Calculated properties

LDA run on Br1 H2 I3 Y2 (P3m1), neutral missing Y atom (site 1 of 2), 32-atom supercell, elemental reference states (remark: doubtful: it includes the strain energy of another functional's geometry) finished: formation enthalpy = 8.93 eV
r²SCAN run on monoclinic Sr2SiO4, Ba replacing Sr (8-fold site), sublattice concentration 1/8 finished: ΔE_sub = 0.43 eV
r²SCAN run on Nb1 Ru3 Ta2(110) surface (P4/mmm), t_film = 8.6 Å finished: mean nearest-neighbour (NN) spacing = 2.625 Å, film thickness measured between the outermost atomic centers = 6.783 Å, shortest interatomic contact = 2.532 Å
LDA run on ScTi2N2 (Immm) (remark: doubtful: it includes the strain energy of another functional's geometry) finished: formation energy = -1.88 eV per atom
HSEsol run on BiSb3S2Te4 (Pm), sheet, 2 layers (remark: doubtful) finished: electron affinity χ = 4.29 eV
PET-MAD-S 1.6 (machine-learned potential) run on Hg1 S3 Zn2 (R3), neutral missing Hg atom (site 1 of 2), 24-atom supercell, elemental reference states finished: formation enthalpy = 2.86 eV
rev-vdW-DF2 run on YBCO-124 (Ba2YCu4O8) finished: electronic density of states near the Fermi level (within about 0.4 eV) = 0.249 states/eV per atom
HSEsol+SOC run on Nb2B3 (Cmcm), Zr substituting for Nb (7-fold site), 25% Zr finished: electronic density of states near the Fermi level (within about 0.4 eV) = 0.229 states/eV per atom
MACE-MPA-0 (machine-learned potential) run on Cd1 In1 Na1 S4 Zn1 (Cm) finished: K_0 = 42 GPa
SevenNet-0 (machine-learned potential) run on La1 Mg1 Sn1 (P31m), neutral missing La atom, 27-atom supercell, elemental reference states finished: formation enthalpy = 2.12 eV
HSE12 run on Rb2ReI6 (Fm-3m), (111) surface, 13.0 Å film (remark: not the ground state) finished: valence band maximum below the vacuum level = 6.33 eV
GW (G₀W₀@r²SCAN) run on HfSi6C7 (Imm2) finished: calculated E_g = 1.50 eV